r2SCAN predicts that a Zn atom (bonded to 4 O; 3.42 Å from the defect) at interstitial H (charge +1; as a hydroxyl; nearest metals Zn at 2.6 Å, In at 2.7 Å, In at 2.8 Å, Ga at 3.2 Å and Ga at 3.2 Å) in a-InGaZnO₄ (low density, 5.53 g/cc) (remark: such values missed their lab check; a learned potential made the glass; includes a lasting rearrangement of the glass) has a quadrupole coupling C_Q of ⁶⁷Zn of 38.9 MHz and a field-gradient asymmetry η of 0.15.